Calculated properties

According to r2SCAN meta-GGA, ordered Cs0.25Rb0.75Cl (Im-3m, #229) (remark: doubtful: it includes the strain energy of another functional's geometry) has a mixing energy relative to RbCl and CsCl in the Pm-3m structure of 9.978 meV/atom.